Computed values

PBEsol predicts that ordered Cd₀.₅Hg₀.₅S (space group Cm) has a ΔHf of -0.42 eV atom⁻¹.